Simulation summary

InGaZnO4 (amorphous), Zn atom (bonded to 4 O; 3.40 Å from the defect) at an O vacancy holding two H (charge +2; as one H on metal and a hydroxyl; the missing O was bonded to 2 Ga and 1 Zn; nearest metals Ga at 1.8 Å, Ga at 1.9 Å, Zn at 2.5 Å, Zn at 3.9 Å and Ga at 3.9 Å); HSE06 on r²SCAN geometries (remark: such values missed their lab check; a learned potential made the glass); ⁶⁷Zn NQCC (C_Q) 23.1 MHz